{"formula": "I3BrCl4", "sg": "Pm", "xc": "rVV10", "computed band gap [eV]": 1.09}
{"formula": "SnGe5", "sg": "P63mc, hexagonal", "xc": "HSEsol", "computed band gap [eV]": 0.00}
{"formula": "CaLaNi2Si4", "sg": "Amm2", "case": "+3% biaxial strain in the (100) plane, other dimensions held", "xc": "HSE06", "computed band gap [eV]": 0.00}
{"formula": "In3Ga3Sb2P4", "sg": "Cm, monoclinic", "xc": "MS1", "computed band gap [eV]": 0.28}
{"formula": "HgZn3SeTe3", "sg": "R3m, rhombohedral", "xc": "r2SCAN", "computed band gap [eV]": 0.28}
{"formula": "A15 V3Ir", "sg": "Pm-3n, cubic", "case": "-3% axial strain in the [001] direction", "xc": "HSE06", "computed band gap [eV]": 0.00, "experiment": "unstrained V3Ir (A15, Pm-3n): band gap 0 eV (a metal, no gap)"}
{"formula": "Hg3CdS2Se2", "sg": "Cmm2, orthorhombic", "xc": "HSE06", "computed band gap [eV]": 0.47}
{"formula": "In4N3Sb", "sg": "Pmm2", "xc": "LDA", "computed band gap [eV]": 0.00}